Simulation summary

We ran mBEEF on Cs2AgCuTe2 in P-6m2 and found that its enthalpy of formation is -0.74 eV/atom.